Simulation summary

Formula, Space group, Functional, Theoretical density [g cm⁻³], Cohesive energy (E_coh) [eV/atom]
Mg2CdMnTe4, "Pnma, #62", r2SCAN+rVV10, 4.50, 3.05